Ba1 La1 Ni1 O6 Sb1 [Cm, no. 8], at 8 GPa | evGW0@r2SCAN (remark: doubtful: the step to a band edge, which was taken from another method's bands, may not hold here) | calculated bandgap energy: 4.38 eV
Be1 Mg3 S2 Se2 [R3m, no. 160] | PBEsol | hole conductivity effective mass (directional harmonic mean): 0.619 m0 | isotropic shear modulus μ (Hill approximation): 19.10 GPa | Young's modulus (Voigt–Reuss–Hill average): 51.64 GPa | elastic constant C$_{11}$: 87.22 GPa | elastic constant C$_{12}$: 41.85 GPa
MoZrN2 [P-6m2] | MACE-MPA-0 (machine-learned potential) (remark: doubtful: it relaxed to a cell whose proportions differ from the given one's by over 8%) | minimum optical phonon frequency ω$_{min}$ at the Γ point (imaginary modes negative): -87.65 cm⁻¹
Cs1 H4 Mg1 Rb1 [Cmcm, no. 63] | PET-OMat-S (machine-learned potential) (remark: without LO-TO splitting) | highest-frequency Γ mode without LO–TO splitting: 1144 cm⁻¹
RhC$_4$N$_2$H$_4$Br$_2$ [Cmmm, no. 65] | HSE06 (remark: doubtful) | calculated bandgap energy: 0.78 eV
Be2 S3 Te2 Zn3 [R3m, no. 160] | PBEsol | calculated minimum direct band gap: 0.598 eV
As1 Ga1 S4 [I$\bar{4}$, no. 82] | HISS+SOC | minimum optical phonon frequency ω$_{min}$ at the Γ point (imaginary modes negative): 94.07 cm⁻¹
Al7 Co2 Cu2 [C2/m, no. 12] | PBEsol | cell volume per atom: 13.3 Å3/atom
Cu1 Ga2 Mn1 Ru4 [P4/mmm, no. 123] | PET-OMat-S (machine-learned potential) | cell volume per atom: 13.4 Å3/atom
C5H12Cl2N2Pd [P212121], at 3 GPa | rVV10 | calculated bandgap energy: 1.88 eV
Cu2 Ge1 S2 Te2 Zn1 [C2, no. 5], +2.4% biaxial strain in the (001) plane | HSE06 | longest Cu bond length in the first coordination shell: 2.365 Å | (001) out-of-plane strain: -2.222 %
Ce2 S2 Te1 [P$\bar{3}$m1, no. 164] | WC | highest spin magnetic moment among all atomic sites: 0.914 Bohr magnetons
Al1 B1 Ga1 P3 [Imm2, no. 44], on the lattice of InAlBP3 | r²SCAN | average electron effective mass: 0.37 m0
As1 Ba2 Bi1 O2 Te3 [Cm, no. 8] | MACE-MPA-0 (machine-learned potential) (remark: without LO-TO splitting) | highest-frequency Γ mode without LO–TO splitting: 663 cm⁻¹
As1 F6 Rh1 [R$\bar{3}$, no. 148] | TPSSh | calculated bandgap energy: 2.58 eV
Ce1 O1 P1 Pt1 [P4/nmm, no. 129] | PBEsol | calculated bandgap energy: 0.00 eV
post-perovskite MgGeO3 [Cmcm] | HSE06+BSE | RI at 589 nm (incl. excitons): 1.995; vs experiment: MgGeO3 (phase not stated): refractive index = 1.755 (at 589 nm, middle principal value)
Ba1 O1 Se2 Si1 [P2$_1$2$_1$2$_1$, no. 19], on the lattice of SrSiOSe2 | HSE06 | calculated bandgap energy: 3.88 eV
La2 Li1 Ni1 Sn4 [Amm2, no. 38] | PET-OMat-S (machine-learned potential) | heat of formation: -0.65 eV/atom
Br6 Rb2 U1 [Fm$\bar{3}$m, no. 225] | HSE06+SOC | magnetic moment: 0.17 μB/atom
Pb3 S4 Te2 Zn3 [P3m1, no. 156] | HSE06 | heat of formation: -0.51 eV/atom
ordered InP$_{0.5}$As$_{0.5}$ [Pm, no. 6], +2.4% biaxial strain in the (001) plane | PBEsol | cell volume per atom: 27.7 Å3/atom
Bi8 Pt1 Rh2 Zn1 [I4/mmm, no. 139] | HSE06 | cell volume per atom: 25.8 Å3/atom
AgAuZnSiS4 [I-4] | HSE06 | unit-cell edge length a: 5.299 Å | c-axis lattice parameter: 11.84 Å | ρ$_{calc}$: 5.258 g/cm³ | average nearest-neighbour interatomic distance: 2.268 Å | shortest S nearest-neighbour distance: 2.140 Å | longest S bond length in the first coordination shell: 2.551 Å